Computed values

1. YInIr2O7 (space group Imma): PBEsol D(E) averaged from about 0.4 eV below to about 0.4 eV above E_F 0.449 states/eV per atom, Voigt–Reuss–Hill shear modulus 94.70 GPa, Young's modulus (Voigt–Reuss–Hill average) 247.2 GPa, Poisson's ratio ν_H in the Hill approximation 0.305, longitudinal sound velocity v_l (polycrystalline) 6.073 km/s, transverse sound velocity v_t of the polycrystalline aggregate 3.215 km/s
2. GdCoPbSi2 (space group C2): HSE06 D(E) averaged from about 0.4 eV below to about 0.4 eV above E_F 0.291 states/eV per atom, degree of spin polarisation around E_F 2.97 %, largest on-site spin moment 7.112 μ_B
3. SnPTe3 (space group Pm), Pm order with 67% unlike pairs: BEEF-vdW D(E) averaged from about 0.4 eV below to about 0.4 eV above E_F 0.360 states/eV per atom
4. Al6Te7Se (space group Pm): r2SCAN+D3(BJ) (remark: doubtful: the average over energy may be far from the value at the Fermi level itself, and can even change the other way) D(E) averaged from about 0.4 eV below to about 0.4 eV above E_F 0.179 states/eV per atom
5. Ba3Au2Zn2P4 (space group P-3m1), under 6 GPa: PBEsol D(E) averaged from about 0.4 eV below to about 0.4 eV above E_F 0.196 states/eV per atom
6. Mn4P3 (space group C2/m): PBEsol (remark: doubtful: the run may have ended in a false, metastable or unconverged electronic or spin state) D(E) averaged from about 0.4 eV below to about 0.4 eV above E_F 0.925 states/eV per atom, degree of spin polarisation around E_F -3.99 %, largest on-site spin moment 1.952 μ_B
7. Ag9Al5Ga (space group R3): BLYP (remark: doubtful) D(E) averaged from about 0.4 eV below to about 0.4 eV above E_F 0.262 states/eV per atom
8. Ba5As3 (space group P63/mcm): r2SCAN D(E) averaged from about 0.4 eV below to about 0.4 eV above E_F 0.343 states/eV per atom